Compound; Space group; Case; Theory; Calculated electronic band gap [eV]; experimental value
ordered Mg₀.₅Zn₀.₅O; No. 156; -; PBE; 1.93; Mg0.5Zn0.5O (alloy): band gap = 4.5 eV (film, metastable solid solution)
InGaPAs(112̄0) surface; No. 156; 6.1 Å thick film; HSEsol; 1.61; -